First-principles data

[r2SCAN with semicore states] amorphous In-Ga-O with In:Ga = 1:2, O atom (bonded to 3 Ga at 1.89 to 2.05 Å), pristine, quenched model 3 (remark: such values missed their lab check; a learned potential made the glass): quadrupole coupling C_Q of ¹⁷O = 6.00 MHz
[r2SCAN+rVV10] NH2/NH-terminated β-Si3N4(0001) (6.0 NH2/nm², 6.0 NH/nm²), etch step (*N)2Si(OH)2 + H2O(g) + H2O(g) → (*N)Si(OH)3 + *NH + H2O(g) (H2O breaking the Si-N back bond, with a second H2O as the proton's relay; once the site has reacted with 1 H2O; the site also has a dative bond to *NH2), in-plane cell area of 1.50 nm²: computed gap of the thin slab with its surface states (before the step) = 3.82 eV
[HSE06] diamond-cubic germanium, sulfur–oxygen complex (S_Ge–O_i), at the measured lattice, charge +1, spin 1/2, about C1 symmetry, nucleus: Ge with 4 Ge at 2.44 to 2.45 Å, 3.92 Å from the atom with the most spin (remark: the isotropic part lacks core polarization): principal ⁷³Ge hyperfine value (smallest in size) = -22.5 MHz, principal ⁷³Ge hyperfine value (middle in size) = -23.3 MHz, principal ⁷³Ge hyperfine value (largest in size) = -27.5 MHz
[r2SCAN] polar orthorhombic (Pca21) Hf0.5Zr0.5O2 with Tm on 6.25% of the cation sites and compensating vacancies on 1.56% of the O sites, zero external stress, single Hf15Zr15Tm2O63 SQS cell, concerted ferroelectric switching via tetragonal geometry (remark: not checked against measurements): switching barrier = 46.8 meV per formula unit, energy of the reversed state relative to the start, with the dopants left in place = 13.2 meV per formula unit, spontaneous polarization (half the charge switched along c) = 47.6 μC/cm²